Computed values

At the r2SCAN+SOC level, ordered Ta0.25Nb0.75N (No. 166) shows an average DOS within approximately ±0.2 eV of the Fermi level of 0.438 states/eV per atom.

According to DFT-PBE, CuLiN2Pb (No. 115) has an arithmetic mean of the Voigt and Reuss shear moduli of 36.31 GPa, a Young's modulus (Voigt–Reuss–Hill average) of 95.50 GPa, an elastic stiffness constant C11 of 150.9 GPa, an elastic stiffness constant C12 of 91.37 GPa, an elastic stiffness constant C13 of 45.52 GPa and an elastic stiffness constant C33 of 124.9 GPa.

At the DFT-PBE level, NaScMn4As4 (C2/m) (+1% biaxial strain in the (010) plane) shows an average DOS within approximately ±0.2 eV of the Fermi level of 0.591 states/eV per atom, a spin polarization near the Fermi level of -11.91 % and a largest atomic spin magnetic moment of 2.011 Bohr magnetons.

According to SevenNet-l3i5 (machine-learned potential), AlGa2P3 (No. 119) (+1% (001) biaxial strain) has a strain energy of 1.387 meV/atom and a half-trace of the in-plane stress tensor (compression negative) of 1.060 GPa.